[MS0] CsCl-type CsBr (remark: doubtful): hole eff. mass (directional harmonic avg.) = 1.461 m_0
[TASK] Ne in #229, under biaxial strain of +1% in the (001) plane (remark: doubtful): hole eff. mass (directional harmonic avg.) = 6.471 m_0
[HISS] SrSn2NiF8 in #10, cell parameters taken from SrCo2NiF8: hole eff. mass (directional harmonic avg.) = 1.199 m_0, largest local magnetic moment (spin contribution) = 1.769 μB
[HSE06+D3] C18H12N4 in #2, under biaxial strain of +3% in the (001) plane (remark: doubtful): hole eff. mass (directional harmonic avg.) = 1.180 m_0
[DFT (LDA)] KSbSeTe in #160 (remark: doubtful): hole eff. mass (directional harmonic avg.) = 1.114 m_0
[mTASK] Pb3CdSSe3 in #44: hole eff. mass (directional harmonic avg.) = 0.255 m_0
[DFT-PBEsol] InGaZnO4 in R3m, -1.5% biaxial strain in the (11-20) plane (remark: doubtful): hole eff. mass (directional harmonic avg.) = 1.068 m_0
[DFT (r2SCAN)] NaAs3O4I2 in Amm2: hole eff. mass (directional harmonic avg.) = 0.576 m_0
[DFT (r2SCAN)] PbSi5Ge6 in #21: hole eff. mass (directional harmonic avg.) = 0.120 m_0
[r2SCAN+rVV10] CoTeCl in #12 (remark: doubtful): hole eff. mass (directional harmonic avg.) = 2.584 m_0
[rVV10] C6Al2Cl10N2S4 in #2, under uniaxial strain of -2% in the [001] direction: hole eff. mass (directional harmonic avg.) = 2.295 m_0, ΔE vs. the undeformed cell = 0.205 meV per atom, uniaxial tensile stress (negative in compression) = -0.141 GPa
[DFT (LDA)] MgAgScSe3 in #8 (remark: doubtful): hole eff. mass (directional harmonic avg.) = 1.378 m_0